formula & symmetry & theory & result & experiment \\
\hline
FePt2Zn & P4/mmm & r2SCAN & mean atomic volume 14.0 A^3/atom & - \\
In3PS3 & Pmn21, no. 31 & r2SCAN+rVV10 & crystal density 4.27 g/cm3; formation energy with respect to competing phases 59 meV/atom; cohesive energy per atom 3.55 eV/atom & In3PS3 (cubic): density 4.99 g/cm³ \\